We ran HISS on a sheet of SrBiSe2F (P4/nmm) (2 layers) and found that its effective mass of electrons is 0.10 mₑ.
When V2CoPd (P4/mmm) is calculated with MS-PBEl, the calculated bandgap energy is 0.00 eV.
When Mn2Co3Si (Cmmm) is calculated with TASK, the electronic density of states near the Fermi level (within about 0.4 eV) is 0.614 states/eV per atom, the spin polarisation near the Fermi level is -14.61 % and the largest on-site spin moment is 3.615 μB.
We ran HSE on ordered Mg0.4Zn0.6S (I-4m2) and found that its calculated bandgap energy is 3.65 eV.
When AgCu (Cmmm) is calculated with PET-MAD-S 1.6 (machine-learned potential), the Voigt–Reuss–Hill shear modulus is 35.21 GPa, the polycrystalline Young's modulus (Hill) is 95.20 GPa, the Poisson's ratio from the Hill-averaged bulk and shear moduli is 0.352, the isotropic aggregate VP is 3.955 km/s, the transverse acoustic velocity vT in polycrystalline form is 1.890 km/s and the θD from the mean sound velocity is 259.9 K.
We ran r²SCAN+SOC on the point defect Au_{Rh} in Zr6RhSn (Pm-3) (1/4 substitution) and found that its electronic density of states near the Fermi level (within about 0.4 eV) is 1.014 states/eV per atom.
When the point defect Cl_{S} (site 2 of 3) in ordered WS1.5Se0.5 (P1) (1/18 substitution) is calculated with r²SCAN+rVV10+SOC (remark: doubtful: it includes the strain energy of another functional's geometry), the substitution energy E_sub is 1.55 eV.
When Sc5GeSeS4 (C2/m) is calculated with r²SCAN, the electronic density of states near the Fermi level (within about 0.4 eV) is 0.218 states/eV per atom, the Voigt–Reuss–Hill shear modulus is 56.52 GPa, the polycrystalline Young's modulus (Hill) is 137.4 GPa, the excess enthalpy over a mechanical mixture of C2/m Sc5GeSe5 and C2/m Sc5GeS5 is 0.046 meV atom⁻¹, the Poisson's ratio from the Hill-averaged bulk and shear moduli is 0.216 and the isotropic aggregate VP is 6.445 km/s.